DFT results

- amorphous HfO2 film surface with an areal OH density of 6.7/nm², reaction [C4H9S]* + HfCp2Cl2 → Cl* + [C4H9S]Hf(C5H5)2Cl (HfCp2Cl2 = dichlorobis(cyclopentadienyl)hafnium) at a full inhibitor layer of butanethiol (bound by BuSH + OH* → C4H9S* + H2O; 3.3 per nm²), 1.19 nm² cell: rev-vdW-DF2//r2SCAN+rVV10 (remark: not checked against measurements; an unconfirmed saddle; one patch of a glass that a learned potential made) transition-state energy (relative to the separated reactants) 0.30 eV, activation barrier (from the adsorbed state) 1.04 eV
- reaction Ir(cyclo[CCH2CH2CHCHCH2CH2CH])* → Ir* + cyclo[CCH2CH2CHCHCH2CH2CH]* on Ir(111) precovered with 3.9 C per nm², 1.03 nm² cell: harmonic transition-state theory on r2SCAN+rVV10//rev-vdW-DF2 (remark: the same calculation in rev-vdW-DF2 missed its lab check on clean surfaces' barriers; the layer rearranges into a higher form than its reference, and a lower one may exist; the search may have missed a lower arrangement of the layer; a lower path may have been missed; DFT didn't follow the whole path) log10 of the forward rate constant in s⁻¹ (200 °C) -11.3, log10 of the forward rate constant in s⁻¹ (300 °C) -7.1, log10 of the forward rate constant in s⁻¹ (400 °C) -4.1, log10 of the backward rate constant in s⁻¹ (300 °C, per site at unit coverages) 6.9
- alpha-Al2O3 (space group R-3c), interstitial Co, in its lowest form at each charge: HSE06 (remark: the supercell may bias an open shell's anisotropy; not checked against measurements) transition level above the valence band top at a hydrostatic volume change of -1.5% (+3/+2) 2.054 eV, transition level above the valence band top at a hydrostatic volume change of +1.5% (+3/+2) 2.070 eV, transition level above the valence band top at -2% biaxial strain in the (001) plane (+3/+2) 2.043 eV, transition level above the valence band top at +2% biaxial strain in the (001) plane (+3/+2) 1.872 eV, transition level above the valence band top at -1% strain under uniaxial stress along [100] (+3/+2) 2.054 eV, transition level above the valence band top at +1% strain under uniaxial stress along [100] (+3/+2) 2.030 eV
- gas-phase reaction Cd(OEt)2 → CdH(OEt) + MeCHO: ωB97M(2)//PBE0-D3(BJ) (remark: not checked against measurements) activation enthalpy at 298 K (one step) 139.1 kJ/mol
- aqueous cleavage of the Si-Si bond of SiH2(OH)-SiH2BH3⁻ (a cluster model of boron-doped silicon) by HF, 3 further explicit waters, etchant at 1 mol/L, associative path: DLPNO-CCSD(T)/CBS//B3LYP-D4 plus ωB97M-V/SMD solvation (remark: this method missed its lab check; in ωB97M-V/SMD it lies below a neighboring minimum, so is no barrier from that side) Gibbs energy of the first transition state relative to the separated reactants (Si-F forms and 2 H transfers, 25 °C) 84.8 kJ/mol
- amorphous In-Ga-Zn oxide (In:Ga:Zn = 1:3:6), In atom (bonded to 5 O; 3.93 Å from the defect) at an O vacancy holding one H (charge +1; as H on metal; the missing O was bonded to 1 Ga and 2 Zn; nearest metals Ga at 1.8 Å, Zn at 1.9 Å, Zn at 2.3 Å, Zn at 2.6 Å and Ga at 3.3 Å): LAK on r2SCAN geometries (remark: such values missed their lab check, which had only other elements; a learned potential made the glass) quadrupole coupling C_Q of ¹¹⁵In 160 MHz
- single gas-phase pair of neutral Be and Mo atoms, lowest electronic state found, spin-unrestricted: scalar-relativistic r2SCAN expectation value of S² (0.1 Å apart) 2.00, expectation value of S² (0.125 Å apart) 2.00, expectation value of S² (0.15 Å apart) 2.00, expectation value of S² (0.2 Å apart) 2.00, expectation value of S² (0.25 Å apart) 2.00, expectation value of S² (0.3 Å apart) 2.00
- MgIn3 (space group Pm-3m, no. 221), r2SCAN structure: HSE06 mean Fermi velocity 16.2 ×10⁵ m/s
- the gas-phase reaction Sc(N(CH3)2)3 → ScH(N(CH3)2)2 + CH3NCH2: transition-state theory on ωB97M-V//PBE0-D3(BJ) with Lindemann falloff (remark: this method missed its lab check on main-group rates; the saddle lies below the separated products) log10 of an upper bound on the rate constant in s⁻¹ (300 °C, in 100 Pa of N2) 2.0
- Gd in place of Hf at the 180° domain wall on (100) in polar orthorhombic (Pca21) Hf0.5Zr0.5O2, with the tetragonal pattern kept and the polar layers in register, cations ordered in planes that alternate along c, charge -1, defect at (0, 0, 0) of the non-polar parent's cell, one defect per 51 Å² of wall, wall moving with oxygen staying in its cation tetrahedron: r2SCAN+rVV10 (remark: not checked against measurements; depends on the cell's width) barrier for the same area of wall without the defect 0.281 eV
- Ti(N(CH3)2)2Cl2 adsorbed on Si-terminated C54-TiSi2(111): detailed balance with unit sticking on optB88-vdW//rev-vdW-DF2 (remark: the same calculation in rev-vdW-DF2 missed its lab check on binding energies) log10 of the desorption rate constant in s⁻¹ (200 °C) 2.9, log10 of the desorption rate constant in s⁻¹ (300 °C) 6.1, log10 of the desorption rate constant in s⁻¹ (400 °C) 8.3
- the reaction NBN* → BN* + N* on Rh(111): harmonic transition-state theory on RPBE//rev-vdW-DF2 log10 of the forward rate constant in s⁻¹ (200 °C) 2.6, log10 of the forward rate constant in s⁻¹ (300 °C) 4.4, log10 of the forward rate constant in s⁻¹ (400 °C) 5.7, log10 of the backward rate constant in s⁻¹ (300 °C, per site at unit coverages) 2.3